* MgCdFe4O8 (F-43m): PBEsol+DMFT at 600 K relative spectral weight of the magnetic ions at the poorer edge of that gap 44 %